Computed values

## Nb2RhCu3Al2 (space group P3m1), on the lattice of Hf2RhCu3Al2
PBEsol results
density of states N(E) averaged over approximately EF ± 0.2 eV: 0.490 states/eV per atom